First-principles data

Q: What does r2SCAN-D4/SMD//B3LYP-D4 with 12 explicit outer waters give for the loss of H⁺ and H2O from the neutral complex [Ge(C6H6O7)(OH)2(H2O)2] to form [Ge(C6H5O7)(OH)2(H2O)]⁻ in water (ligand, in any protonation state: citrate) (remark: the same calculation in ωB97M-V/SMD missed its lab check; the method's mean absolute error on like measurements is 2.6 log units)?
A: The −log₁₀ K_a (T = 25 °C) is -1.5.